At the r²SCAN level, Ca3Ce2ZrN6 [C2/m] shows a vibrational free energy (50 K) of 53 meV/atom, a vibrational free energy (100 K) of 51 meV/atom, a vibrational free energy (200 K) of 41 meV/atom, a vibrational free energy (298 K) of 22 meV/atom, a vibrational free energy (600 K) of -74 meV/atom and a vibrational free energy (1000 K) of -260 meV/atom.
At the r²SCAN level, zinc blende MnS shows a vibrational free energy (50 K) of 37 meV/atom, a vibrational free energy (100 K) of 34 meV/atom, a vibrational free energy (200 K) of 17 meV/atom, a vibrational free energy (298 K) of -11 meV/atom, a vibrational free energy (600 K) of -136 meV/atom and a vibrational free energy (1000 K) of -360 meV/atom.
At the r2SCAN+U level, Ba3Ti2MoO9 [C2/m] shows a vibrational free energy (50 K) of 57 meV/atom, a vibrational free energy (100 K) of 55 meV/atom, a vibrational free energy (200 K) of 45 meV/atom, a vibrational free energy (298 K) of 26 meV/atom, a vibrational free energy (600 K) of -69 meV/atom and a vibrational free energy (1000 K) of -251 meV/atom.
At the r²SCAN level, monoclinic GdGaGe₂O₇ [P2₁/c, no. 14] shows a vibrational free energy (50 K) of 73 meV/atom, a vibrational free energy (100 K) of 71 meV/atom, a vibrational free energy (200 K) of 62 meV/atom, a vibrational free energy (298 K) of 46 meV/atom, a vibrational free energy (600 K) of -38 meV/atom and a vibrational free energy (1000 K) of -204 meV/atom.